DFT results

formula, space group, theory, remark, result
LaScAg2F8, I4/mmm, DFT-PBEsol, -, shear modulus (Hill average) 25.74 GPa; Young's modulus (Hill average) 70.21 GPa; highest zone-centre vibration of the computed cell 450.4 cm⁻¹; Poisson's ratio (Hill average) 0.364; longitudinal speed of sound in a polycrystal 4.707 km/s; transverse speed of sound in a polycrystal 2.177 km/s
Sr₂Cu₂InSi (strontium copper indium silicide), "P4mm, no. 99", PET-OMat-S (machine-learned potential), -, shear modulus (Hill average) 21.10 GPa; Young's modulus (Hill average) 53.88 GPa; elastic constant C11 84.65 GPa; elastic constant C12 19.15 GPa; elastic constant C13 27.03 GPa; elastic constant C33 52.48 GPa
MgZn3Se2Te2, Amm2, PET-OMAD-S (machine-learned potential), -, shear modulus (Hill average) 20.61 GPa; Young's modulus (Hill average) 54.32 GPa; Poisson's ratio (Hill average) 0.318; longitudinal speed of sound in a polycrystal 3.922 km/s; transverse speed of sound in a polycrystal 2.025 km/s; elastic Debye temperature 227.3 K
Sn₃Zn₂SeSTe₃, "Cm, no. 8", PET-MAD-S 1.6 (machine-learned potential), -, shear modulus (Hill average) 12.83 GPa; Young's modulus (Hill average) 31.70 GPa; Poisson's ratio (Hill average) 0.236; longitudinal speed of sound in a polycrystal 2.655 km/s; transverse speed of sound in a polycrystal 1.561 km/s; elastic Debye temperature 164.1 K
YZrCu2Ga2, P-6m2, PET-MAD-S 1.6 (machine-learned potential), -, shear modulus (Hill average) 58.47 GPa; Young's modulus (Hill average) 145.3 GPa; elastic constant C11 185.1 GPa; elastic constant C12 66.28 GPa; elastic constant C13 55.00 GPa; elastic constant C33 135.7 GPa
RbSnH (rubidium tin hydride), "P2₁/m, no. 11", PET-MAD-S 1.6 (machine-learned potential), -, shear modulus (Hill average) 8.78 GPa; Young's modulus (Hill average) 21.67 GPa; Poisson's ratio (Hill average) 0.234; longitudinal speed of sound in a polycrystal 2.612 km/s; transverse speed of sound in a polycrystal 1.539 km/s; elastic Debye temperature 162.3 K
ordered Mg₀.₇₅Zn₀.₂₅S₀.₇₅Te₀.₂₅, "R3m, no. 160", PET-MAD-S 1.6 (machine-learned potential), -, shear modulus (Hill average) 22.41 GPa; Young's modulus (Hill average) 59.15 GPa; elastic constant C11 90.52 GPa; elastic constant C12 37.42 GPa; elastic constant C13 34.72 GPa; elastic constant C33 97.49 GPa
ordered Ba₀.₂₅Sr₀.₇₅NiSi, "I4mm, no. 107", MACE-MPA-0 (machine-learned potential), -, shear modulus (Hill average) 21.56 GPa; Young's modulus (Hill average) 54.30 GPa; highest zone-centre vibration of the computed cell 297.0 cm⁻¹; energy of mixing from BaNiSi and SrNiSi in the P4/nmm structure 5.820 meV/atom; Poisson's ratio (Hill average) 0.259; longitudinal speed of sound in a polycrystal 3.889 km/s
Ni8SnGe, C2/m, MACE-MPA-0 (machine-learned potential), -, shear modulus (Hill average) 45.81 GPa; Young's modulus (Hill average) 123.7 GPa; Poisson's ratio (Hill average) 0.351; longitudinal speed of sound in a polycrystal 4.912 km/s; transverse speed of sound in a polycrystal 2.356 km/s; elastic Debye temperature 332.9 K
Ag2HgSnSTe3, Cm, DFT (LDA), -, shear modulus (Hill average) 14.62 GPa; Young's modulus (Hill average) 40.01 GPa; Poisson's ratio (Hill average) 0.368; longitudinal speed of sound in a polycrystal 3.253 km/s; transverse speed of sound in a polycrystal 1.485 km/s; elastic Debye temperature 160.8 K
V2Ag3Zn, P4/mmm, PET-OMAD-S (machine-learned potential), not the ground state, shear modulus (Hill average) 34.98 GPa; Young's modulus (Hill average) 96.97 GPa; elastic constant C11 237.5 GPa; elastic constant C12 93.22 GPa; elastic constant C13 112.9 GPa; elastic constant C33 173.3 GPa
ordered In₀.₈Ga₀.₂P, "R3m, no. 160", GFN1-xTB (tight binding), -, shear modulus (Hill average) 27.67 GPa; Young's modulus (Hill average) 73.25 GPa; elastic constant C11 108.3 GPa; elastic constant C12 49.62 GPa; elastic constant C13 45.96 GPa; elastic constant C33 123.3 GPa